K<sub>2</sub>NpTiO<sub>6</sub> [No. 225]
functional: hybrid DFT (HSE06)
calculated band-gap energy: 3.25 eV